Compound	Space group	Method	Result
Y3RhZn2	Cmmm	r2SCAN	Y 4d orbital occupancy per atom 2.3; mean energy of the filled yttrium 4d states measured from the Fermi level -1.94 eV; Rh 4d orbital occupancy per atom 8.4; mean energy of the filled rhodium 4d states measured from the Fermi level -2.41 eV; Zn 3d orbital occupancy per atom 9.9; mean energy of the filled zinc 3d states measured from the Fermi level -7.27 eV
AgAu7Ga3	C2/m, no. 12	r2SCAN	Ga 4p orbital occupancy per atom 2.3; mean energy of the filled gallium 4p states measured from the Fermi level -4.13 eV
Ba3ZrOs2O9	P6_3/mmc, no. 194	r2SCAN	O 2p orbital occupancy per atom 5.0; mean energy of the filled oxygen 2p states measured from the Fermi level -4.74 eV
V4GaC2	Cmcm, no. 63	r2SCAN	C 2p orbital occupancy per atom 3.3; mean energy of the filled carbon 2p states measured from the Fermi level -4.43 eV
La2NS	R-3m, no. 166	r2SCAN	La 5d orbital occupancy per atom 1.6; mean energy of the filled lanthanum 5d states measured from the Fermi level -2.84 eV; La 4f orbital occupancy per atom 0.2; mean energy of the filled lanthanum 4f states measured from the Fermi level -2.61 eV; N 2p orbital occupancy per atom 4.0; mean energy of the filled nitrogen 2p states measured from the Fermi level -2.72 eV
Zr4NS5	C2/m, no. 12	r2SCAN	Zr 4d orbital occupancy per atom 2.5; mean energy of the filled zirconium 4d states measured from the Fermi level -3.46 eV; N 2p orbital occupancy per atom 4.1; mean energy of the filled nitrogen 2p states measured from the Fermi level -5.04 eV; S 3p orbital occupancy per atom 4.5; mean energy of the filled sulfur 3p states measured from the Fermi level -3.60 eV
LiYb2F7	Cmm2	r2SCAN	Yb 5d orbital occupancy per atom 0.9; ytterbium 5d band centre (filled states only, valence band top at zero) -3.86 eV; Yb 4f orbital occupancy per atom 13; ytterbium 4f band centre (filled states only, valence band top at zero) -1.19 eV; F 2p orbital occupancy per atom 5.6; fluorine 2p band centre (filled states only, valence band top at zero) -3.21 eV
Mg6Bi2PN	Fm-3m, no. 225	r2SCAN	N 2p orbital occupancy per atom 5.0; nitrogen 2p band centre (filled states only, valence band top at zero) -3.83 eV
EuRe2O8	P-3m1, no. 164	r²SCAN+rVV10	Eu 5d orbital occupancy per atom 0.8; europium 5d band centre (filled states only, valence band top at zero) -6.77 eV; Eu 4f orbital occupancy per atom 6.8; europium 4f band centre (filled states only, valence band top at zero) -0.15 eV; Re 5d orbital occupancy per atom 3.9; rhenium 5d band centre (filled states only, valence band top at zero) -8.00 eV
TiVPtZn	F-43m, no. 216	r2SCAN	Ti 3d orbital occupancy per atom 3.0; mean energy of the filled titanium 3d states measured from the Fermi level -2.65 eV; V 3d orbital occupancy per atom 4.0; mean energy of the filled vanadium 3d states measured from the Fermi level -2.10 eV; Pt 5d orbital occupancy per atom 9.0; mean energy of the filled platinum 5d states measured from the Fermi level -4.56 eV
MgTiCoRh	F-43m	r2SCAN	Ti 3d orbital occupancy per atom 2.9; mean energy of the filled titanium 3d states measured from the Fermi level -2.17 eV; Co 3d orbital occupancy per atom 8.0; mean energy of the filled cobalt 3d states measured from the Fermi level -1.69 eV; Rh 4d orbital occupancy per atom 8.5; mean energy of the filled rhodium 4d states measured from the Fermi level -2.99 eV
Ag3In(AsO4)2	C2/m, no. 12	r2SCAN	As 4s orbital occupancy per atom 0.5; arsenic 4s band centre (filled states only, valence band top at zero) -9.54 eV; As 4p orbital occupancy per atom 1.2; arsenic 4p band centre (filled states only, valence band top at zero) -5.86 eV; O 2p orbital occupancy per atom 5.0; oxygen 2p band centre (filled states only, valence band top at zero) -3.67 eV
AgIBr5	P-1, no. 2	r²SCAN+rVV10	Ag 4d orbital occupancy per atom 9.6; mean energy of the filled silver 4d states measured from the Fermi level -3.70 eV; I 5p orbital occupancy per atom 4.2; mean energy of the filled iodine 5p states measured from the Fermi level -4.21 eV; Br 4p orbital occupancy per atom 5.3; mean energy of the filled bromine 4p states measured from the Fermi level -2.16 eV
Ba2BiMgSe5	Cmc2_1, no. 36	r²SCAN+rVV10	Ba 5p orbital occupancy per atom 6.0; mean energy of the filled barium 5p states measured from the Fermi level -12.04 eV; Bi 6s orbital occupancy per atom 1.9; mean energy of the filled bismuth 6s states measured from the Fermi level -10.32 eV; Bi 6p orbital occupancy per atom 2.4; Se 4p orbital occupancy per atom 5.0
La3Ni2Ag4	C2/m, no. 12	r2SCAN	Ag 4d orbital occupancy per atom 9.8; mean energy of the filled silver 4d states measured from the Fermi level -5.18 eV
FrBiSe2	R-3m, no. 166	r²SCAN+rVV10	Bi 6s orbital occupancy per atom 2.0; bismuth 6s band centre (filled states only, valence band top at zero) -9.72 eV; Bi 6p orbital occupancy per atom 2.3; Se 4p orbital occupancy per atom 4.8; selenium 4p band centre (filled states only, valence band top at zero) -1.46 eV
AgNpO4	P21/c	r2SCAN	O 2p orbital occupancy per atom 4.4; oxygen 2p band centre (filled states only, valence band top at zero) -3.50 eV
elpasolite Cs2KAlF6	-	r2SCAN	Cs 5p orbital occupancy per atom 5.9; cesium 5p band centre (filled states only, valence band top at zero) -4.44 eV; K 3p orbital occupancy per atom 6.0; potassium 3p band centre (filled states only, valence band top at zero) -9.71 eV; Al 3p orbital occupancy per atom 0.5; aluminum 3p band centre (filled states only, valence band top at zero) -2.68 eV
C8H3ClN4S4	P2_1/c, no. 14	r²SCAN+rVV10	C 2p orbital occupancy per atom 2.4; carbon 2p band centre (filled states only, valence band top at zero) -6.61 eV; H 1s orbital occupancy per atom 0.6; hydrogen 1s band centre (filled states only, valence band top at zero) -8.15 eV; N 2p orbital occupancy per atom 3.1; nitrogen 2p band centre (filled states only, valence band top at zero) -5.62 eV
Ti2GeH	I4/mcm, no. 140	r2SCAN	H 1s orbital occupancy per atom 1.2; mean energy of the filled hydrogen 1s states measured from the Fermi level -6.41 eV
Ba2Zn2In	Cmmm	r2SCAN	In 5p orbital occupancy per atom 2.9; mean energy of the filled indium 5p states measured from the Fermi level -1.01 eV
KTlIrF6	P-31c, no. 163	r2SCAN	K 3p orbital occupancy per atom 6.0; potassium 3p band centre (filled states only, valence band top at zero) -12.26 eV; Tl 6s orbital occupancy per atom 1.9; thallium 6s band centre (filled states only, valence band top at zero) -3.13 eV; Tl 6p orbital occupancy per atom 0.3; thallium 6p band centre (filled states only, valence band top at zero) -4.64 eV
AgAu5Sn6	C2/m, no. 12	r2SCAN	Ag 4d orbital occupancy per atom 9.8; mean energy of the filled silver 4d states measured from the Fermi level -4.90 eV; Au 5d orbital occupancy per atom 9.6; mean energy of the filled gold 5d states measured from the Fermi level -4.91 eV; Sn 5s orbital occupancy per atom 1.7; mean energy of the filled tin 5s states measured from the Fermi level -7.01 eV
Ba6RhN	C2/m, no. 12	r²SCAN+rVV10	Ba 5p orbital occupancy per atom 6.0; mean energy of the filled barium 5p states measured from the Fermi level -14.11 eV; Rh 4d orbital occupancy per atom 9.1; mean energy of the filled rhodium 4d states measured from the Fermi level -1.89 eV; N 2p orbital occupancy per atom 4.7; mean energy of the filled nitrogen 2p states measured from the Fermi level -1.97 eV
NaV5S8	Cm, no. 8	r2SCAN	V 3d orbital occupancy per atom 3.7; vanadium 3d band centre (filled states only, valence band top at zero) -2.15 eV; S 3p orbital occupancy per atom 4.7; sulfur 3p band centre (filled states only, valence band top at zero) -3.57 eV
PaBr5	P2_1/c, no. 14	r²SCAN+rVV10	Pa 6d orbital occupancy per atom 2.6; Pa 5f orbital occupancy per atom 1.6; protactinium 5f band centre (filled states only, valence band top at zero) -0.98 eV; Br 4p orbital occupancy per atom 5.1; bromine 4p band centre (filled states only, valence band top at zero) -1.33 eV
BaCrP2O7	P-1	r²SCAN+U	Ba 5p orbital occupancy per atom 6.0; barium 5p band centre (filled states only, valence band top at zero) -12.32 eV; Cr 3d orbital occupancy per atom 4.4; chromium 3d band centre (filled states only, valence band top at zero) -1.27 eV; P 3p orbital occupancy per atom 1.1; phosphorus 3p band centre (filled states only, valence band top at zero) -7.25 eV
Ca2MgAu3Ga4	P-4m2, no. 115	r2SCAN	Au 5d orbital occupancy per atom 9.6; mean energy of the filled gold 5d states measured from the Fermi level -5.19 eV; Ga 4s orbital occupancy per atom 1.4; mean energy of the filled gallium 4s states measured from the Fermi level -6.38 eV; Ga 4p orbital occupancy per atom 2.7; mean energy of the filled gallium 4p states measured from the Fermi level -2.82 eV
Tl2NbOCl5	I4mm, no. 107	r²SCAN+rVV10	O 2p orbital occupancy per atom 4.5; oxygen 2p band centre (filled states only, valence band top at zero) -2.56 eV; Cl 3p orbital occupancy per atom 5.4; chlorine 3p band centre (filled states only, valence band top at zero) -1.77 eV
ScAu6Zn8	R-3, no. 148	r2SCAN	Sc 3d orbital occupancy per atom 2.0; mean energy of the filled scandium 3d states measured from the Fermi level -2.88 eV; Au 5d orbital occupancy per atom 9.7; mean energy of the filled gold 5d states measured from the Fermi level -5.24 eV; Zn 3d orbital occupancy per atom 10; mean energy of the filled zinc 3d states measured from the Fermi level -7.50 eV
BaPdAuGaSn	P4/nmm, no. 129	r2SCAN	Ga 4s orbital occupancy per atom 1.5; mean energy of the filled gallium 4s states measured from the Fermi level -5.97 eV; Ga 4p orbital occupancy per atom 2.4; mean energy of the filled gallium 4p states measured from the Fermi level -2.83 eV; Sn 5s orbital occupancy per atom 1.6; mean energy of the filled tin 5s states measured from the Fermi level -7.42 eV
Cs3K2CeF9	P-3m1, no. 164	r2SCAN	Ce 4f orbital occupancy per atom 0.8; cerium 4f band centre (filled states only, valence band top at zero) -2.60 eV; F 2p orbital occupancy per atom 5.6; fluorine 2p band centre (filled states only, valence band top at zero) -1.91 eV